Simulation summary

compound  symmetry  system  theory  remark  calculated energy band gap [eV]  measured
Au4Al  P213  (001) surface, 3.5 Å film  DFT-PBEsol  -  0.00  bulk Au4Al (P213): band gap 0 eV (a metal, no gap)
(110)-oriented NbCr surface  Pm-3m, #221  8.7 Å thick layer  DFT-HSE06  -  0.00  -
(110)-oriented Ag7In3 surface  C2/m, #12  8.1 Å thick layer  HISS  -  0.00  -
(100)-oriented Zr6PdIn surface  I4/mmm, #139  4.4 Å thick layer  HSE12s  -  0.00  -
Y3AlSe2  -  thin (001)-oriented layer, thickness ≈ 13 Å, indices referred to the ordered cell  DFT-r2SCAN  -  0.00  -
(101)-oriented Sr2PdGa10 surface  I4/mmm, #139  4.3 Å thick layer  DFT-HSE06  -  0.00  -
(010)-oriented HfZr3Nb surface  P-1, #2  14.0 Å thick layer  DFT-r2SCAN  -  0.00  -
(100)-oriented SrCrMn2F8 surface  Cmmm, #65  10.5 Å thick layer  DFT-PBEsol  not the ground state  0.25  -
(11-20)-oriented FrScSe2 surface  P6_3/mmc, #194  4.0 Å thick layer  N12-SX  -  3.40  -
cubic cesium potassium antimonide  -  -  HSEsol  -  1.43  band gap 1.0 eV
Pd7CuAs2  I4/mmm, #139  -  DFT-HSE06  -  0.00  -
(010)-oriented SrHN surface  Pnma, #62  5.8 Å thick layer  GW (G0W0 from r2SCAN)  -  2.19  -
Ca2ScPd3  -  thin (101)-oriented layer, thickness ≈ 10 Å, indices referred to the ordered cell  DFT-HSE06  -  0.00  -
(100)-oriented FrAuI2Cl surface  I4/mmm, #139  12.2 Å thick layer  HISS  -  1.83  -
(11-20)-oriented GaAlBi2 surface  R3m, #160  6.7 Å thick layer  DFT-HSE06  doubtful  0.23  -
(101)-oriented Nb4VRu surface  P4/mmm, #123  9.0 Å thick layer  DFT-PBEsol  -  0.00  -
Fe4CoAl  P4/mmm  (110) surface, 7.9 Å film  r2SCAN+rVV10  -  0.00  -
MgPbBr4  P2/m, #10  2D slab, 1-layer  HISS  -  4.16  -
H3GaNF3  Aem2  -  DFT-HSE06  -  7.59  -
InAlSb2  P-4m2  -  DFT-HSE06  -  1.15  -
(001)-oriented SrAgCrTe3 surface  P2_1/m, #11  9.4 Å thick layer  DFT-HSE06  -  0.00  -
(100)-oriented BaPd2SnSb surface  P4/nmm, #129  7.0 Å thick layer  HISS  -  0.00  -
(100)-oriented MnFe2Ni surface  I4/mmm, #139  6.9 Å thick layer  DFT-HSE06  -  0.00  -
(10-10)-oriented TiRhAs surface  P-62m, #189  5.6 Å thick layer  DFT-PBEsol  -  0.00  -